Calculated properties

Experimentally, undoped BaO (phase not stated) has a band gap of 3.8 eV (123 to 303 K). According to DD-RSH-CAM, an Y-on-Ba substitution (YBa) in baria in P42/mnm, no. 136 (on 1 of 16 sublattice sites) has a theoretical widest gap near the Fermi level of 3.121 eV and a largest spin moment on one atom of 0.018 μB.
At the HSEsol level, the (0 1 0) surface plane of BeHg4Te5 in Cm, no. 8 (8.9 Å thick) shows a theoretical smallest direct gap of 1.482 eV.
At the MS0 level, NbAuAl in I4mm, no. 107 (remark: doubtful: it includes the strain energy of another functional's geometry) shows an energy of formation of -0.43 eV per atom.
According to r2SCAN meta-GGA, Zr2Ta3Si4 in P21/c, no. 14 has a volume of 16.5 Å³ per atom.